Calculated properties

Compound; Space group; Case; Functional; Remark; Result
monoclinic SrCaBi4O8; Cm; +1.2% (100) biaxial strain; rVV10; without LO-TO splitting; highest Γ-point phonon frequency 633 cm-1
monoclinic NaAgGa2S2Te2; C2; -; DFT-PBEsol; -; volume 25.5 Å3/atom
rhombohedral ZrTe2; R-3m; uniaxially strained by +2.4% along [11-20], zero transverse strain; HSE06+D3(BJ); -; "density of electronic states g(E) within roughly 0.2 eV on either side of the Fermi level 0.180 states/eV per atom; Fermi-surface average of vF 5.476 10⁵ m/s; strain energy Es 4.119 meV/atom; σ (uniaxial, tension positive) 1.920 GPa"
rhombohedral Y3C; R-3c; lattice parameters set to Y3O values; OFR2; -; density of electronic states g(E) within roughly 0.2 eV on either side of the Fermi level 1.339 states/eV per atom
tetragonal MgYScPt2; I-4m2; (001)-plane biaxial strain: +1.5%, cell clamped out of plane; DFT-r2SCAN; without LO-TO splitting; highest Γ-point phonon frequency 330 cm-1
orthorhombic Zr2TiGeO8; C222; -; evGW0@r2SCAN; -; calculated Eg^dir 5.369 eV
hexagonal PtCuGa; P6_3/mmc; -; DFT-PBEsol; -; density of electronic states g(E) within roughly 0.2 eV on either side of the Fermi level 0.292 states/eV per atom
orthorhombic ordered W0.25Mo0.75; Immm; -; r2SCAN+SOC; -; volume 15.7 Å3/atom